Simulation summary

- LiBO2 (P21): r2SCAN, on the structure from r2SCAN, of the electrons alone, at long wavelengths n_r2SCAN 1.574, Δn (r2SCAN) 0.136